Simulation summary

crystal & system & theory & remark & per-cell infrared absorption intensity for light polarized normal to the surface [km/mol] \\
\hline
hydroxylated (101) face of α-cristobalite SiO2 with 4.9 OH nm⁻² present as single silanols & band of the O-H stretch of OH bonded to Si (one mode per cell) at the reacting site after the step O-HfCl3* + tBuOH → O-HfCl2(OtBu)* + HCl (earlier: HfCl4 binds at O-H and loses Cl as HCl), in-plane cell area of 1.6 nm² & GGA-PBEsol & not checked against measurements; the product may have lower forms & 1.4 \\